First-principles data

When a (011)-oriented Rb3In2As2 surface (Immm) is calculated with r2SCAN+rVV10, the workfunction is 1.37 eV.

When a (131)-oriented BaCuSn2 surface (Cmcm) is calculated with DFT (r2SCAN), the workfunction is 3.37 eV.

We ran DFT (r2SCAN) on a (112)-oriented Nb4CoSi surface (P4/mcc) (nonmagnetic calculation) and found that its workfunction is 4.14 eV.

We ran DFT (r2SCAN) on a (021)-oriented Ag5Au4Zn2 surface (P-1) and found that its workfunction is 4.70 eV.

We ran DFT (r2SCAN) on a (100)-oriented NaIr4Sb12 surface (Im-3) and found that its workfunction is 4.65 eV.

When a (10-12)-oriented Y4AlN3 surface (P63/mmc) is calculated with DFT (r2SCAN), the workfunction is 2.80 eV.

When a (114)-oriented Y2Ge5 surface (Pmmn) is calculated with DFT (r2SCAN), the workfunction is 3.72 eV.

We ran r2SCAN+rVV10 on a (10-12)-oriented BaPt surface (P63/mmc) and found that its workfunction is 2.51 eV.

When a (001)-oriented Co5Ga6 surface (Immm) is calculated with DFT (r2SCAN), the workfunction is 4.50 eV.

When a (10-11)-oriented LaGdO2 surface (R-3m) is calculated with DFT (r2SCAN), the workfunction is 2.58 eV.

We ran DFT (r2SCAN) on a (100)-oriented cubic Laves phase YAl2 surface and found that its workfunction is 3.24 eV.

We ran DFT (r2SCAN) on a (021)-oriented CaAuIn2 surface (Cmcm) and found that its workfunction is 3.55 eV.

We ran DFT (r2SCAN) on a (11-4)-oriented CuV2Te4 surface (C2/m) and found that its workfunction is 5.14 eV.

We ran r2SCAN+rVV10 on a (0001)-oriented In3Te2 surface (R-3m) and found that its workfunction is 4.24 eV.

When the (116) surface of YPt7Al2 (I4/mmm) is calculated with r2SCAN+rVV10, the workfunction is 4.92 eV.

When a (130)-oriented Hf4ZrN6 surface (Cmcm) is calculated with DFT (r2SCAN), the workfunction is 2.26 eV.